First-principles data

Task: estimate the r²SCAN+rVV10 result for PH3 adsorbed on H-capped silicon (100)-(2×1) surface, one H on each atom of the dimers (1.18 nm² surface unit cell).
Answer: change in surface dipole moment per simulation cell upon adsorption (positive when its positive end faces outward) 0.09 e Å, zero-point energy (ZPE) contribution to the adsorption energy 0.04 eV and harmonic ΔS of adsorption at 250 °C and 1 bar -114 J/(mol K)

Q: What does HSE06 on r²SCAN geometries give for an In atom (bonded to 4 O at 2.04 to 2.14 Å) in amorphous indium gallium zinc oxide with an atomic ratio of In:Ga:Zn = 3:1:2 (defect-free, melt-quenched sample 5) (remark: such values missed their lab check, which had only other elements; a learned potential made the glass; the sign means little, as η is near 1)?
A: The ¹¹⁵In quadrupolar coupling constant C_Q is 307 MHz.

Task: estimate the HSE06 on r²SCAN geometries result for an extra Cu atom in amorphous InGaZnO4 (Fermi level at mid-gap) (remark: not checked against measurements; a learned potential made the glass).
Answer: equilibrium charge state 2 e

Task: estimate the r²SCAN ΔSCF on r²SCAN+rVV10 geometries result for an N atom (in F4H3MoN2; bonded to 2 H and N; donating an H bond to F) of the adsorbed product of the step N-MoF5* + N2H4 → N-MoF4(NHNH2)* + HF (earlier: MoF6 binds at N-H and loses F as HF) on NH$_{2}$/NH-terminated β-Si$_{3}$N$_{4}$(0001) with 6.0 NH$_{2}$ nm⁻² and 6.0 NH nm⁻² (0.67 nm⁻² coverage) (remark: its lab check passed, but had no case like this; the product may have lower forms).
Answer: BE(N 1s) relative to E$_{vac}$ of the surface prior to adsorption (single-line experimental calibration) 403.62 eV, ΔBE(N 1s) vs. the substrate peak 3.20 eV, initial-state contribution to the substrate-referenced nitrogen 1s binding-energy shift 2.31 eV and final-state term of ΔE$_{B}$(N 1s) relative to the substrate peak 0.89 eV

Task: estimate the DFT-r2SCAN result for cleavage along the (10$\bar{1}$1) plane of SiC (P6$_{3}$mc, No. 186) (4H polytype, cleaved between atomic layers 0.48 Å apart, giving one Si-terminated and one C-terminated surface).
Answer: cohesive stress at a rigid separation of 1.4 Å 29.3 GPa, cohesive stress at a rigid separation of 1.9 Å 8.18 GPa, cohesive stress at a rigid separation of 2.6 Å 2.29 GPa and cohesive stress at a rigid separation of 3.6 Å 0.43 GPa

Q: What does ωB97M-V//ωB97X-D3(BJ) give for the gas-phase dissociation In(CH2tBu)Cl2⁻ → InCl2⁻ + CH2tBu (remark: not checked against measurements)?
A: The ΔE of dissociation at 0 K is 0.97 eV.

Task: estimate the DFT-r2SCAN result for polar orthorhombic (Pca21) ZrO2 with Sc on 6.25% of the cation sites and compensating vacancies on 1.56% of the O sites (stress-free, one quasi-random Zr30Sc2O63 cell, uniform polarization reversal through the tetragonal structure) (remark: not checked against measurements).
Answer: ΔE$_{sw}$ (switching barrier) 30.2 meV per formula unit, reaction energy of polarization switching, E$_{final}$ − E$_{initial}$, without dopant rearrangement 4.5 meV per formula unit and ½ΔP on switching, c-axis component 47.8 μC/cm²

Q: What does r²SCAN+rVV10 give for an N atom (bonded to H and 2 C) of intact adsorbed imidazole on dried amorphous SiO$_{2}$ substrate with exposed, strained silicon sites and 1.4 × 10¹⁴ free OH groups per cm² (0.69 nm⁻² coverage) (remark: one small patch, and a learned potential made the glass; the surface is metastable, as it has a lower form)?
A: The interatomic distance between bonded N and H atoms is 1.01 Å, the distance from N to its nearest bonded C neighbour is 1.34 Å, the longest N–C bond length is 1.38 Å and the height along the surface normal, measured from the adsorbate-free slab's topmost heavy atom is 1.8 Å.